Computed values

Q: What does r2SCAN+rVV10 give for the reaction O-[C3H9Si]* + MoO2Cl2 → O-MoOCl2(O[C3H9Si])* at a full inhibitor layer of (dimethylamino)trimethylsilane (bound by SiMe3(NMe2) + H* → SiC3H9* + C2H7N; 2.5 per nm²) on amorphous HfO2 with 6.7 OH per nm² (1.19 nm² cell) (remark: an unconfirmed saddle; one patch of a glass that a learned potential made)?
A: The Bader charge of the reacting Si atom at the transition state is 3.02 e and the Bader charge of the reacting Mo atom at the transition state is 2.61 e.

Q: What does r2SCAN molecular dynamics give for one impact of a neutral 5 eV H atom on clean Cu(111) surface (incident perpendicular to a 0 K slab, targeted 0.1 Å from the uppermost Cu atom, undeflected path passing 0.10 Å from a top Cu atom and 1.36 Å from one 2.1 Å below the top, depths positive below and negative above the uppermost host atom) (remark: one trajectory, not a mean; leaves out the loss to the electrons, which may be larger)?
A: The depth of the projectile (at 10.3 fs) is -2.05 Å.

Q: What does HSE06 give for Ta_i in 4H-SiC (total magnetic moment 1 μB for q = +2 and 0 μB for q = +1) (remark: such energies were too low in their lab check)?
A: The vertical emission energy if radiative (electron capture at charge +2) is 1.14 eV, the vertical photoionization energy (electron release from charge +1) is 1.78 eV, the vertical emission energy if radiative (hole capture at charge +1) is 1.36 eV and the vertical photoionization energy (hole release from charge +2) is 2.01 eV.

Task: estimate the r2SCAN-D4//ωB97X-D3(BJ) result for the reaction Mg(SiH3)Cl(g) + e⁻ → Mg(SiH3)⁺(g) + Cl⁻(g) + e⁻ (remark: not checked against measurements).
Answer: thermochemical threshold energy at 0 K 7.84 eV

Task: estimate the r2SCAN+rVV10 result for the reaction PH3(g) → PH2* + H* (dissociative adsorption) at the two atoms of one dimer (bare Si and bare Si) on clean Si(001)-2×1 with one Ga atom just underneath the site (cell cross-section 2.36 nm² parallel to the surface) (remark: not checked against measurements).
Answer: reaction energy (from the separated reactants to the product) -2.31 eV

Task: estimate the LDA on PBEsol geometries result for P randomly substituted for Rh in Rh in Fm-3m (2.9 defects per 100 lattice sites).
Answer: density of states at the Fermi level 1.2 states/(eV atom)

Q: What does LC-ωPBE-D3(BJ)/SMD//B3LYP-D4 give for H3PO4-mediated Si–O bond hydrolysis in Si(OH)F2–OSi(OH)3 (SiO2 cluster model) in water (3 additional explicit water molecules, 1 M etchant, associative mechanism) (remark: this method missed its lab check; the change with temperature is unreliable)?
A: The log10 of the Eyring rate per bond in s⁻¹ (80 °C, 1 mol/L of etchant) is 2.4 and the log10 of the Eyring rate per bond in s⁻¹ (160 °C, 1 mol/L of etchant) is 2.1.

Q: What does r²SCAN give for an O atom (bonded to 1 In, 1 Ga and 1 Zn; 3.62 Å from the defect) at an O vacancy holding two H (charge 0; as two H on metals; the missing O was bonded to 2 In and 2 Zn; nearest metals Zn at 2.1 Å, In at 2.2 Å, Zn at 2.6 Å, In at 3.2 Å and Ga at 3.4 Å) in amorphous InGaZnO4 with a low mass density of 5.24 g cm⁻³ (remark: such values missed their lab check; a learned potential made the glass; includes a lasting rearrangement of the glass)?
A: The quadrupole coupling C_Q of ¹⁷O is 5.76 MHz and the field-gradient asymmetry η is 0.34.

Task: estimate the HSE06-D3(BJ)//r2SCAN+rVV10 with a ωB97M-V cluster correction result for the etch step (*Ge)SiCl3 + Cl(g) → *Ge• + SiCl4(g) (Cl• breaking the last Si-Ge back bond, from the Si side; once the site has reacted with 2 Cl2; Ge in place of three of the site's Si neighbours) on Si(100)-(2×1), with one Cl on each dimer atom (1.18 nm² cell) (remark: not checked against measurements; includes the strain of a crowded layer; without the halogen atom's spin-orbit coupling).
Answer: adsorption energy before reaction (negative if bound) -0.18 eV

Task: estimate the harmonic transition-state theory on optB88-vdW//rev-vdW-DF2 result for the dissociation step *CNH → *NH + *C on the Si-terminated (111) facet of NiSi2 (remark: the same calculation in rev-vdW-DF2 missed its lab check on barriers; the surface itself rearranges; a lower minimum than the products' lies just after the saddle).
Answer: log10 of the backward rate constant in s⁻¹ (300 °C, per site at unit coverages) 6.1

Q: What does r²SCAN give for an In atom (with a share of the trapped electrons; neighbours O at 2.12, 2.22, 2.24, 2.27 and 2.61 Å; nearest metal In at 2.79 Å; 5.37 Å from the defect) at an O vacancy holding one H (charge -1; as H on metal; the missing O was bonded to 3 In and 1 Ga; nearest metals Ga at 1.6 Å, In at 2.3 Å, In at 2.6 Å, In at 3.0 Å and In at 3.6 Å) in indium gallium oxide (amorphous, 3 In per 1 Ga) (remark: such values missed their lab check, which had only other elements; a learned potential made the glass; it may ionize in a larger cell; metals trap two of the electrons, and in HSE06 such forms are almost never as stable as charge +1)?
A: The quadrupole coupling C_Q of ¹¹⁵In is -154 MHz and the field-gradient asymmetry η is 0.54.

Q: What does ωB97M-V//ωB97X-D3(BJ) give for gaseous SiCl(OH)2 (name: chlorodihydroxosilicon)?
A: The Si 3p share of the extra electron's orbital in the relaxed anion is 36 %, the Si 3s share of the extra electron's orbital in the relaxed anion is 35 %, the Cl 3p share of the extra electron's orbital in the relaxed anion is 11 %, the O 2p share of the extra electron's orbital in the relaxed anion is 7 %, the H 1s share of the extra electron's orbital in the relaxed anion is 6 % and the root-mean-square radius of the extra electron's orbital in the relaxed anion is 1.8 Å.

Task: estimate the BEEF-vdW on rev-vdW-DF2 geometries result for an ordered monolayer of the sulfonic acid C18H38O3S (R-SO3H → RSO3* + H*, R = octadecyl, H* on a surface anion) on bare (-111)-oriented monoclinic ZrO2 surface (remark: this kind of calculation missed its lab check).
Answer: packing density with the lowest energy per molecule (out of 2.25 and 4.51) 2.25 molecules/nm²

Task: estimate the r2SCAN-D4//ωB97X-D3(BJ) result for gaseous WOF⁻ (triplet, anion of: fluorooxotungsten) (remark: the singlet is spin-contaminated, so the true gap is probably about twice this; a ground state's spin is unsure).
Answer: electronic energy of the singlet relative to the triplet -0.08 eV

Q: What does ωB97M-V//ωB97X-D3(BJ) give for the gas-phase dissociation Si(CH2SiMe3)F3⁻ → SiF3⁻ + CH2SiMe3 (remark: not checked against measurements; the ion is at best metastable; a dipole-bound anion wouldn't show in this basis)?
A: The dissociation energy at 0 K is 1.10 eV.

Task: estimate the RPBE result for the Σ61 (954)[-111] symmetric tilt grain boundary in bcc W (remark: not checked against measurements).
Answer: work of separation 4.94 J/m²

Task: estimate the ωB97M-V/C-PCM//B3LYP-D4 result for Ge-Si bond breaking by HF2⁻(aq) in SiGe modeled as a Ge(SiH3)3-SiH3 cluster (3 more waters included explicitly, 1 mol dm⁻³ etchant, proceeds directly with no adduct) (remark: this method missed its lab check; ωB97M-V's barriers for Ge and SiGe are far above those from measured etch rates).
Answer: Gibbs energy barrier at 25 °C (largest rise from the reactants or any minimum reached first) 185.1 kJ/mol and log10 of the Eyring rate per bond in s⁻¹ (25 °C, 1 mol/L of etchant) -19.6

Q: What does DD-PBE0 on HSE06 geometries give for the (Ge_Si–N_O) defect complex in quartz (SiO2) in P3_221 (charge +1, spin 1, about C1 symmetry, nucleus: O with 1 Si at 1.63 Å and 1 Ge at 1.71 Å, 2.7 Å from the atom with the most spin)?
A: The isotropic ¹⁷O hyperfine coupling a is -8.02 MHz, the axial ¹⁷O hyperfine coupling b (A∥ = a + 2b) is -2.39 MHz, the quadrupole coupling eQVzz/h of ¹⁷O is -6.88 MHz and the net spin on the atom (in its Voronoi cell) is 0.025 electrons.

Task: estimate the BEEF-vdW on rescaled rev-vdW-DF2 geometries result for the CoSi(100) slab with one Br atom substituted at the Si site 4.4 Å below its Co/Si-terminated surface (remark: the same calculation in rev-vdW-DF2 missed its lab check on pure metals; the clean slab may be magnetic).
Answer: substitution energy (Br taken from gaseous HBr minus ½ H2, Si returned to solid Si) 5.45 eV

Task: estimate the GGA-PBEsol result for F on O's site in a stack of amorphous ZrO2 between TiN(001) electrodes with 5.2 more O per nm² (N = 8.6×10¹³ cm⁻², 1.9 Å from the electrode's outermost plane at interface 1, site with 1 Ti and 2 Zr bonds) (remark: one site in one model; not checked against measurements).
Answer: formation energy at the electrode's Fermi level (against F2 molecules and O2 molecules) -0.34 eV

Q: What does HSE06 (relaxed in HSE06) give for interstitial F in amorphous In-Zn oxide (In:Zn = 1:5) (at a site where it rests at charge -1 as a fluoride ion, with F bonded to Zn at 1.99 Å, Zn at 2.01 Å, Zn at 2.17 Å, Fermi level at the conduction band minimum, against ½F2) (remark: a learned potential made the glass; not checked against measurements; one site in one model; includes a lasting rearrangement of the glass)?
A: The formation energy (charge -1) is -3.45 eV.

Q: What does CCSD(T)//PBE0-D3(BJ) give for the gas-phase reaction AlH2(dmap) → AlH(CH3N(CH2)CH2CH(CH3)O) + H2 (dmap: 1-dimethylamino-2-propoxide) (remark: the same calculation in ωB97M-V missed its lab check on main-group barriers)?
A: The activation enthalpy at 298 K (one step) is 231.9 kJ/mol.

Task: estimate the r2SCAN-D4//ωB97X-D3(BJ) result for the gas-phase dissociative electron attachment e⁻ + GaMe2(dmp) → GaMe(dmp) + CH3⁻ (dmp: 3-dimethylaminopropyl) (remark: not checked against measurements).
Answer: thermochemical threshold energy at 0 K 3.17 eV

Task: estimate the r2SCAN ΔSCF on r2SCAN+rVV10 geometries result for a C atom (bonded to H and 2 C, and to Ru of the surface) of intact adsorbed MgCp2 on Ru(0001), with a quarter layer of O in hcp hollows (2×2) (coverage 0.99 per nm²) (remark: its lab check passed, but had no case like this; partly dissociated, with a bond stretched by over 18%).
Answer: core-level C 1s binding energy (from the Fermi level, calibrated to one measured line) 283.46 eV

Q: What does transition-state theory on optB88-vdW//r2SCAN+rVV10 (no better than guessing on published processes) give for the initial uptake of MoO2Cl2 after the inhibitor benzotriazole (100 Pa; a layer with a one-molecule gap in each cell wherever it stays) on bare Mo(110) vs. amorphous Si3N4 (4.3 nm⁻² NH2, 4.3 nm⁻² NH) (precursor pressure of 10 Pa) (remark: r2SCAN+rVV10 missed its lab check on sticking probabilities; first steps on ideal surfaces, not a film's selectivity; one patch of a glass that a learned potential made; the limits are for a further step that takes 1 s or no time; the slab has a lower form; this approach missed its lab check on selectivity; uptake on Mo(110) may be too high; uptake on Si3N4 may be too low)?
A: The lower limit of log10 of the uptake rate on Mo(110) over that on Si3N4 (250 °C) is 4.7, the lower limit of log10 of the uptake rate on Mo(110) over that on Si3N4 (400 °C) is 4.6, the lower limit of log10 of the uptake rate on Mo(110) over that on Si3N4 (550 °C) is 4.4, the upper limit of log10 of the uptake rate on Mo(110) over that on Si3N4 (250 °C) is 7.9, the upper limit of log10 of the uptake rate on Mo(110) over that on Si3N4 (400 °C) is 7.1 and the upper limit of log10 of the uptake rate on Mo(110) over that on Si3N4 (550 °C) is 6.5.

Q: What does HSE06 give for Ba3Cd2Sb4 in C2/m (r2SCAN structure, axes b < c < a) (remark: without dispersion, so weakly bound layers or chains may lie too far apart; its Fermi surface is small, so slight doping could change this greatly; this method found a gap on its coarse mesh, which may be false)?
A: The mean Fermi velocity is 3.26 ×10⁵ m/s.

Q: What does r2SCAN + Boltzmann transport with a constant mean free path give for LuPt2B in P6222 (r2SCAN structure) (remark: this method missed its lab check; the mean Hall coefficient's sign depends on the scattering that is assumed)?
A: The ordinary weak-field Hall coefficient at 295 K (negative if electron-like) (field along a) is 23.7 ×10⁻¹⁰ m³/C, the ordinary weak-field Hall coefficient at 295 K (negative if electron-like) (field along c) is 13.7 ×10⁻¹⁰ m³/C and the ordinary weak-field Hall coefficient at 295 K (negative if electron-like) (averaged over directions) is 20.4 ×10⁻¹⁰ m³/C.

Task: estimate the r²SCAN result for an O atom (bonded to 3 Ga; 3.72 Å from the defect) at interstitial H (charge +1; as a hydroxyl; nearest metals Ga at 2.4 Å, Ga at 2.5 Å, In at 2.5 Å, Ga at 2.8 Å and Ga at 2.9 Å) in indium gallium oxide (amorphous, 1 In per 5 Ga) (remark: not checked against measurements; a learned potential made the glass; without the cell's charged background, about 0.2 eV higher per unit of positive charge; with the core hole its sign may differ).
Answer: initial-state O 1s binding-energy shift (relative to its element's mean in the defect-free film) -0.03 eV and initial-state O 1s binding-energy shift (relative to the same atom without the defect) 0.16 eV

Q: What does ωB97M-V//ωB97X-D3(BJ) give for the gas-phase dissociative ionization e⁻ + FeCp(SiH3)(CO) → FeCp(SiH3)⁺ (rearranged) + CO + 2 e⁻ (remark: not checked against measurements)?
A: The thermochemical threshold energy at 0 K is 7.99 eV.

Task: estimate the HSE06-D3(BJ)//r2SCAN+rVV10 with a ωB97M-V cluster correction result for the etch step (*Ge)2GeF2 + H(g) → (*Ge)GeHF2 + *Ge• (H• breaking the Ge-Ge back bond; once the site has reacted with 1 F2) on Si0.5Ge0.5(100)-(2×1), with one F on each dimer atom (1.22 nm² cell) (remark: not checked against measurements; its electronic state is in doubt; one random arrangement of the alloy).
Answer: reaction energy (from the separated reactants to the product) -1.40 eV

Q: What does rev-vdW-DF2 give for an atomic N adlayer on the Si-terminated ZrSi2(021) surface (c < a < b) (0.92 nm² of surface per periodic cell) (remark: not checked against measurements; the surface itself rearranges; at best metastable in rev-vdW-DF2; lies above a mixture of thinner and denser layers in rev-vdW-DF2)?
A: The mean formation energy per adsorbate (15.3 per nm², against N2(g)) is -0.98 eV.

Task: estimate the RPBE ΔSCF on r2SCAN+rVV10 geometries result for a Cl atom (bonded to Cl) of intact adsorbed Cl2 on Ir(111)-(2×2) with 0.25 ML of O in fcc sites (areal coverage of 0.98 per square nanometer) (remark: not checked against measurements; at best metastable, as a reacted form is lower).
Answer: core-level Cl 2p3/2 binding-energy shift (relative to Cl bonded to Cl in gaseous Cl2, after adding the adsorbate-free surface's work function) -6.25 eV